DFT results

MnGa4 (space group Im-3m) by RPBE (remark: in its own antiferromagnetic order) -> net spin moment 0.00 μ_B/atom
GdAg2 (space group I4/mmm) by PBE (remark: in its own antiferromagnetic order) -> net spin moment 0.00 μ_B/atom
MgCu2-type ZrV2 by BLYP -> net spin moment 0.00 μ_B/atom
η-Ti4Ni2O by revTPSS (remark: in its own antiferromagnetic order) -> net spin moment 0.00 μ_B/atom